Calculated properties

When the etch step (*Si)(*SiF)2SiF + MeOH(g) → (*Si)(*SiF)2Si(OCH3) + HF(g) (MeOH replacing F) on slab of Si(110) whose top-layer atoms are each capped with one F (in-plane cell area of 1.25 nm²) is calculated with transition-state theory on RPBE//r2SCAN+rVV10 (remark: r2SCAN+rVV10 missed its lab check on barriers), the log10 of the reaction rate per free site in s⁻¹ from the gas phase at 1 Torr and 25 °C is -22.6, the log10 of the reaction rate per free site in s⁻¹ from the gas phase at 1 Torr and 250 °C is -12.4 and the log10 of the reaction rate per free site in s⁻¹ from the gas phase at 1 Torr and 600 °C is -6.9.
We ran transition-state theory on rev-vdW-DF2//r2SCAN+rVV10 on the etch step (*O)3SiF + H2(g) → (*O)2SiHF + *OH (H2 breaking the Si-O back bond) on hydroxylated α-cristobalite SiO₂(101) (4.9 OH/nm², single silanols) (in-plane cell area of 1.63 nm²) (remark: r2SCAN+rVV10 missed its lab check on barriers) and found that its log10 of the reaction rate per free site in s⁻¹ from the gas phase at 1 Torr and 25 °C is -37.2, its log10 of the reaction rate per free site in s⁻¹ from the gas phase at 1 Torr and 250 °C is -19.6 and its log10 of the reaction rate per free site in s⁻¹ from the gas phase at 1 Torr and 600 °C is -10.2.